Computed values

PBEsol run on cubic iron monosilicide in No. 198, in the unit cell of OsSi finished: lowest optical-branch frequency at the BZ center (negative for an imaginary mode) = 148.1 cm⁻¹
PBEsol run on hexagonal close-packed zinc metal, +2% uniaxial deformation along [0001] finished: length of lattice vector a = 2.605 angstrom, c = 4.893 angstrom, calculated density = 7.552 g/cm³, mean nearest-neighbour distance = 2.605 angstrom, minimum first-shell coordination distance d_min of Zn = 2.605 angstrom, maximum first-shell bond length around zinc = 2.872 angstrom [lab value: unstrained Zn (hcp, P63/mmc): a = 2.664, c = 4.944 Å; unstrained Zn (hexagonal close packed, P63/mmc): density = 7.134 g/cm³ (298 K, X-ray density)]
rSCAN run on hexagonal LiGaGe in No. 186, biaxially strained by +1% in the (0001) plane finished: strain energy per atom = 1.791 meV atom⁻¹, average in-plane stress (tensile positive) = 1.617 GPa
HSE03 run on tetragonal Ca2TiSnO6 in No. 123, in the unit cell of Pb2TiSnO6 finished: theoretical direct gap Eg,dir = 3.701 eV
AM05 run on rhombohedral indium(III) fluoride in No. 167, at 15 GPa finished: theoretical direct gap Eg,dir = 4.352 eV [lab value: InF3 (R-3c) at ambient pressure: band gap = 8.2 eV]
rigid-ion Morse (force field) run on GeSiO4 in Cmmm, +2% biaxial strain in the (001) plane finished: volume per atom = 9.1 A^3/atom
SevenNet-0 (machine-learned potential) run on orthorhombic CdHg2ZnTe4 in No. 25 finished: bulk modulus B0 = 36 GPa
PBE run on trigonal AlLuO3 in No. 156 finished: formation energy per atom = -3.10 eV/atom
PBEsol run on trigonal Hg2SeTe in No. 156 (remark: without LO-TO splitting) finished: highest phonon wavenumber at q = 0 (without LO–TO splitting) = 161 cm⁻¹
PET-MAD-S 1.6 (machine-learned potential) run on monoclinic Y2ScIn3N6 in No. 5, +0.8% uniaxial deformation along [001] finished: volume per atom = 13.1 A^3/atom
SevenNet-l3i5 (machine-learned potential) run on Sc2InN3 in P-3m1 finished: volume per atom = 12.0 A^3/atom
MACE-MPA-0+D3(BJ) (machine-learned potential) run on hexagonal Sc2MgSnO6 in No. 187 finished: formation energy per atom = -2.84 eV/atom